DFT results

| crystal | symmetry | case | functional | remark | result |
|---|---|---|---|---|---|
| Sr3Tl5 | Cmcm | r2SCAN cell and atomic positions, with c > a > b | PBEsol | - | ballistic conductance per unit area across the (001) plane 0.283 ×10¹⁵ S/m²; ballistic conductance per unit area across the (100) plane 0.239 ×10¹⁵ S/m²; ballistic conductance per unit area across the (010) plane 0.230 ×10¹⁵ S/m²; ballistic conductance per unit area across the (110) plane 0.249 ×10¹⁵ S/m²; ballistic conductance per unit area across the (101) plane 0.264 ×10¹⁵ S/m²; ballistic conductance per unit area across the (011) plane 0.263 ×10¹⁵ S/m² |
| NiSi | Pmmn | structure optimized with r2SCAN, axes chosen so that c > b > a | HSE06 | - | ballistic conductance per unit area across the (111) plane 0.542 ×10¹⁵ S/m² |
| Rh2Sb | Pnma | r2SCAN cell and atomic positions, with c > a > b | LAK | - | ballistic conductance per unit area across the (111) plane 0.358 ×10¹⁵ S/m² |
| Hf2Ga3 | Fdd2 | after r2SCAN structural relaxation, unit cell with c < a < b | r²SCAN | - | ballistic conductance per unit area across the (111) plane 0.451 ×10¹⁵ S/m² |
| Au2Pb | Fd-3m | r2SCAN structure | PBEsol | - | ballistic conductance per unit area across the (001) plane 0.173 ×10¹⁵ S/m²; ballistic conductance per unit area across the (110) plane 0.183 ×10¹⁵ S/m²; ballistic conductance per unit area across the (111) plane 0.186 ×10¹⁵ S/m² |
| C36 TiCr2 | P63/mmc | r2SCAN structure | HSE06 | - | ballistic conductance per unit area across the (0001) plane 0.396 ×10¹⁵ S/m²; ballistic conductance per unit area across the (10-10) plane 0.471 ×10¹⁵ S/m²; ballistic conductance per unit area across the (11-20) plane 0.471 ×10¹⁵ S/m²; ballistic conductance per unit area across the (10-11) plane 0.473 ×10¹⁵ S/m² |
| SrNiIn4 | Cmcm | structure optimized with r2SCAN, axes chosen so that b > c > a | r²SCAN with spin–orbit coupling | - | ballistic conductance per unit area across the (111) plane 0.512 ×10¹⁵ S/m² |
| Ta3Be2 | P4/mbm | - | HSE06 | not checked against measurements | ballistic conductance per unit area across the (001) plane 0.962 ×10¹⁵ S/m²; ballistic conductance per unit area across the (100) plane 0.678 ×10¹⁵ S/m²; ballistic conductance per unit area across the (110) plane 0.662 ×10¹⁵ S/m²; ballistic conductance per unit area across the (101) plane 0.918 ×10¹⁵ S/m²; ballistic conductance per unit area across the (111) plane 0.881 ×10¹⁵ S/m²; average Sharvin conductance per unit area over all plane orientations 0.781 ×10¹⁵ S/m² |
| L12 TiIr3 | Pm-3m | - | LAK | not checked against measurements | ballistic conductance per unit area across the (001) plane 0.917 ×10¹⁵ S/m²; ballistic conductance per unit area across the (110) plane 0.871 ×10¹⁵ S/m²; ballistic conductance per unit area across the (111) plane 0.886 ×10¹⁵ S/m²; average Sharvin conductance per unit area over all plane orientations 0.891 ×10¹⁵ S/m² |
| half-Heusler MgAgSb | - | r2SCAN-relaxed structure | r²SCAN | without dispersion, so weakly bound layers or chains may lie too far apart | ballistic conductance per unit area across the (001) plane 0.138 ×10¹⁵ S/m²; ballistic conductance per unit area across the (110) plane 0.141 ×10¹⁵ S/m²; ballistic conductance per unit area across the (111) plane 0.142 ×10¹⁵ S/m² |
| CsCl-type CaHg | Pm-3m | r2SCAN-relaxed structure | HSE06 | - | ballistic conductance per unit area across the (001) plane 0.623 ×10¹⁵ S/m²; ballistic conductance per unit area across the (110) plane 0.742 ×10¹⁵ S/m²; ballistic conductance per unit area across the (111) plane 0.810 ×10¹⁵ S/m² |
| SrPb3 | Pm-3m | r2SCAN-relaxed structure | r²SCAN | the lattice has imaginary phonons at 295 K in one or more functionals | ballistic conductance per unit area across the (001) plane 0.285 ×10¹⁵ S/m²; ballistic conductance per unit area across the (110) plane 0.297 ×10¹⁵ S/m²; ballistic conductance per unit area across the (111) plane 0.295 ×10¹⁵ S/m² |
| rock-salt TiC | Fm-3m | r2SCAN-relaxed structure | LAK | - | ballistic conductance per unit area across the (001) plane 0.306 ×10¹⁵ S/m²; ballistic conductance per unit area across the (110) plane 0.323 ×10¹⁵ S/m²; ballistic conductance per unit area across the (111) plane 0.337 ×10¹⁵ S/m² |
| CaRh3B2 | P6/mmm | r2SCAN structure | PBEsol | - | ballistic conductance per unit area across the (0001) plane 0.407 ×10¹⁵ S/m²; ballistic conductance per unit area across the (10-10) plane 0.281 ×10¹⁵ S/m²; ballistic conductance per unit area across the (11-20) plane 0.294 ×10¹⁵ S/m²; ballistic conductance per unit area across the (10-11) plane 0.379 ×10¹⁵ S/m² |
| LiSr2Ge3 | Pnnm | after r2SCAN structural relaxation, unit cell with c < a < b | HSE06 | - | ballistic conductance per unit area across the (001) plane 0.266 ×10¹⁵ S/m²; ballistic conductance per unit area across the (100) plane 0.107 ×10¹⁵ S/m²; ballistic conductance per unit area across the (010) plane 0.0282 ×10¹⁵ S/m²; ballistic conductance per unit area across the (110) plane 0.0797 ×10¹⁵ S/m²; ballistic conductance per unit area across the (101) plane 0.251 ×10¹⁵ S/m²; ballistic conductance per unit area across the (011) plane 0.248 ×10¹⁵ S/m² |
| SrSn | Cmcm | r2SCAN structure, axes c < a < b | HSE06 | - | ballistic conductance per unit area across the (111) plane 0.201 ×10¹⁵ S/m² |
| β-ZrSi | Cmcm | - | r²SCAN | not checked against measurements | ballistic conductance per unit area across the (001) plane 0.347 ×10¹⁵ S/m²; ballistic conductance per unit area across the (100) plane 0.307 ×10¹⁵ S/m²; ballistic conductance per unit area across the (010) plane 0.299 ×10¹⁵ S/m²; ballistic conductance per unit area across the (110) plane 0.312 ×10¹⁵ S/m²; ballistic conductance per unit area across the (101) plane 0.305 ×10¹⁵ S/m²; ballistic conductance per unit area across the (011) plane 0.349 ×10¹⁵ S/m² |
| HfV2H4 | I41/a | r2SCAN-relaxed structure | LAK | - | ballistic conductance per unit area across the (001) plane 0.426 ×10¹⁵ S/m²; ballistic conductance per unit area across the (100) plane 0.552 ×10¹⁵ S/m²; ballistic conductance per unit area across the (110) plane 0.542 ×10¹⁵ S/m²; ballistic conductance per unit area across the (101) plane 0.543 ×10¹⁵ S/m²; ballistic conductance per unit area across the (111) plane 0.547 ×10¹⁵ S/m² |
| YRh5 | P6/mmm | - | r²SCAN | not checked against measurements; the lattice has imaginary phonons at 295 K in one or more functionals | ballistic conductance per unit area across the (0001) plane 1.16 ×10¹⁵ S/m²; ballistic conductance per unit area across the (10-10) plane 0.869 ×10¹⁵ S/m²; ballistic conductance per unit area across the (11-20) plane 0.906 ×10¹⁵ S/m²; ballistic conductance per unit area across the (10-11) plane 1.12 ×10¹⁵ S/m²; average Sharvin conductance per unit area over all plane orientations 1.04 ×10¹⁵ S/m² |
| Lu2Zn17 | R-3m | r2SCAN-relaxed structure | r²SCAN with spin–orbit coupling | - | ballistic conductance per unit area across the (0001) plane 0.395 ×10¹⁵ S/m²; ballistic conductance per unit area across the (10-10) plane 0.388 ×10¹⁵ S/m²; ballistic conductance per unit area across the (11-20) plane 0.384 ×10¹⁵ S/m²; ballistic conductance per unit area across the (10-11) plane 0.395 ×10¹⁵ S/m² |
| D022 Al3Ti | I4/mmm | r2SCAN structure | HSE06 | - | ballistic conductance per unit area across the (001) plane 0.495 ×10¹⁵ S/m²; ballistic conductance per unit area across the (100) plane 0.546 ×10¹⁵ S/m²; ballistic conductance per unit area across the (110) plane 0.494 ×10¹⁵ S/m²; ballistic conductance per unit area across the (101) plane 0.541 ×10¹⁵ S/m²; ballistic conductance per unit area across the (111) plane 0.502 ×10¹⁵ S/m² |
| Os2Al3 | I4/mmm | - | HSE06 | not checked against measurements | ballistic conductance per unit area across the (001) plane 0.223 ×10¹⁵ S/m²; ballistic conductance per unit area across the (100) plane 0.483 ×10¹⁵ S/m²; ballistic conductance per unit area across the (110) plane 0.504 ×10¹⁵ S/m²; ballistic conductance per unit area across the (101) plane 0.475 ×10¹⁵ S/m²; ballistic conductance per unit area across the (111) plane 0.500 ×10¹⁵ S/m²; average Sharvin conductance per unit area over all plane orientations 0.424 ×10¹⁵ S/m² |
| Y5Ir3 | P63/mcm | r2SCAN-relaxed structure | PBEsol | the structure isn't fully relaxed | ballistic conductance per unit area across the (0001) plane 0.278 ×10¹⁵ S/m²; ballistic conductance per unit area across the (10-10) plane 0.226 ×10¹⁵ S/m²; ballistic conductance per unit area across the (11-20) plane 0.226 ×10¹⁵ S/m²; ballistic conductance per unit area across the (10-11) plane 0.261 ×10¹⁵ S/m² |
| ThCr2Si2-type SrPd2Sb2 | I4/mmm | r2SCAN structure | r²SCAN with spin–orbit coupling | - | ballistic conductance per unit area across the (001) plane 0.555 ×10¹⁵ S/m²; ballistic conductance per unit area across the (100) plane 0.437 ×10¹⁵ S/m²; ballistic conductance per unit area across the (110) plane 0.429 ×10¹⁵ S/m²; ballistic conductance per unit area across the (101) plane 0.459 ×10¹⁵ S/m²; ballistic conductance per unit area across the (111) plane 0.443 ×10¹⁵ S/m² |
| beta-PdBi2 | - | r2SCAN-relaxed structure | HSE06 | without dispersion, so weakly bound layers or chains may lie too far apart; the lattice has imaginary phonons at 295 K in one or more functionals | ballistic conductance per unit area across the (001) plane 0.532 ×10¹⁵ S/m²; ballistic conductance per unit area across the (100) plane 0.604 ×10¹⁵ S/m²; ballistic conductance per unit area across the (110) plane 0.648 ×10¹⁵ S/m²; ballistic conductance per unit area across the (101) plane 0.610 ×10¹⁵ S/m²; ballistic conductance per unit area across the (111) plane 0.647 ×10¹⁵ S/m² |
| Li4Sr3Sb4 | Immm | structure optimized with r2SCAN, axes chosen so that c > b > a | LAK | without dispersion, so weakly bound layers or chains may lie too far apart; its Fermi surface is small, so slight doping could change this greatly | ballistic conductance per unit area across the (001) plane 0.0101 ×10¹⁵ S/m²; ballistic conductance per unit area across the (100) plane 0.0267 ×10¹⁵ S/m²; ballistic conductance per unit area across the (010) plane 0.0478 ×10¹⁵ S/m²; ballistic conductance per unit area across the (110) plane 0.0350 ×10¹⁵ S/m²; ballistic conductance per unit area across the (101) plane 0.0257 ×10¹⁵ S/m²; ballistic conductance per unit area across the (011) plane 0.0434 ×10¹⁵ S/m² |
| Ta3S2 | Aem2 | after r2SCAN structural relaxation, unit cell with c < a < b | r²SCAN | its Fermi surface is small, so slight doping could change this greatly | ballistic conductance per unit area across the (111) plane 0.0319 ×10¹⁵ S/m² |
| AuCu3-type ScIn3 | Pm-3m | r2SCAN structure | r²SCAN | - | ballistic conductance per unit area across the (001) plane 0.679 ×10¹⁵ S/m²; ballistic conductance per unit area across the (110) plane 0.674 ×10¹⁵ S/m²; ballistic conductance per unit area across the (111) plane 0.662 ×10¹⁵ S/m² |
| fluorite-type NbH2 | - | r2SCAN-relaxed structure | HSE06 | - | ballistic conductance per unit area across the (001) plane 0.960 ×10¹⁵ S/m²; ballistic conductance per unit area across the (110) plane 0.923 ×10¹⁵ S/m²; ballistic conductance per unit area across the (111) plane 0.913 ×10¹⁵ S/m² |
| NbNiB | Cmcm | after r2SCAN structural relaxation, unit cell with c < a < b | PBEsol | - | ballistic conductance per unit area across the (001) plane 0.524 ×10¹⁵ S/m²; ballistic conductance per unit area across the (100) plane 0.567 ×10¹⁵ S/m²; ballistic conductance per unit area across the (010) plane 0.308 ×10¹⁵ S/m²; ballistic conductance per unit area across the (110) plane 0.560 ×10¹⁵ S/m²; ballistic conductance per unit area across the (101) plane 0.541 ×10¹⁵ S/m²; ballistic conductance per unit area across the (011) plane 0.515 ×10¹⁵ S/m² |
| ZrMoSi | Pnma | r2SCAN cell and atomic positions, with c > a > b | r²SCAN | - | ballistic conductance per unit area across the (001) plane 0.354 ×10¹⁵ S/m²; ballistic conductance per unit area across the (100) plane 0.396 ×10¹⁵ S/m²; ballistic conductance per unit area across the (010) plane 0.307 ×10¹⁵ S/m²; ballistic conductance per unit area across the (110) plane 0.322 ×10¹⁵ S/m²; ballistic conductance per unit area across the (101) plane 0.376 ×10¹⁵ S/m²; ballistic conductance per unit area across the (011) plane 0.307 ×10¹⁵ S/m² |
| rock-salt YS | - | - | r²SCAN | not checked against measurements | ballistic conductance per unit area across the (001) plane 0.704 ×10¹⁵ S/m²; ballistic conductance per unit area across the (110) plane 0.761 ×10¹⁵ S/m²; ballistic conductance per unit area across the (111) plane 0.782 ×10¹⁵ S/m²; average Sharvin conductance per unit area over all plane orientations 0.750 ×10¹⁵ S/m² |